DFT results

We ran HSE06 on Rb2NaTlTe4 in P-6m2 and found that its calculated least direct gap is 1.32 eV.
When CdGeAsP in I212121 is calculated with HSE06, the calculated least direct gap is 1.06 eV.
When YCuMgSeS2 in Cmcm is calculated with HSE06, the calculated least direct gap is 2.02 eV, the density is 4.53 g/cm³ and the energy above competing phases is 94 meV/atom.
When NaHS in P21/m is calculated with HSE06, the calculated least direct gap is 4.49 eV.
Measurements on KMnF3 (Pm-3m) find a density of 3.42 g/cm³ (perovskite). We ran HSE06 on cubic KMnF3 and found that its calculated least direct gap is 5.20 eV, its density is 3.36 g/cm³ and its energy above competing phases is -17 meV/atom.
We ran HSE06 on Ni3CoO4 in R-3m and found that its calculated least direct gap is 4.37 eV.
Experiment gives CdIn2Se4 (I-4) a smallest direct gap of 1.49 eV (β, absorption edge). When defect chalcopyrite CdIn2Se4 in I-4 is calculated with HSE06, the calculated least direct gap is 1.85 eV.
We ran HSE06 on PdB2S4 in I4/m and found that its calculated least direct gap is 2.68 eV.
When LuYAl2O6 in Pmn21 is calculated with PBE, the calculated least direct gap is 5.77 eV.
When BaCaTm2O5 in Cmcm is calculated with PBE (remark: 4f levels left out), the calculated least direct gap is 3.33 eV.
When SiCH6Br2 in P-1 is calculated with r²SCAN+D4, the calculated least direct gap is 5.35 eV.
We ran HSE06 on Li7VN4 in P-43m and found that its calculated least direct gap is 3.80 eV.
Measurements on AgCl (Fm-3m) find a smallest direct gap of 5.15 eV (single crystal, direct transition at zone centre). We ran HSE06 on AgCl in R3m and found that its calculated least direct gap is 0.69 eV.
When NaLiMnTe2 in P3m1 is calculated with HSE06, the calculated least direct gap is 2.68 eV.
We ran HSE06 on 1T-HfS2 in P-3m1 and found that its calculated least direct gap is 2.78 eV.
When KCuMnSe2 in I-4m2 is calculated with HSE06, the calculated least direct gap is 2.70 eV.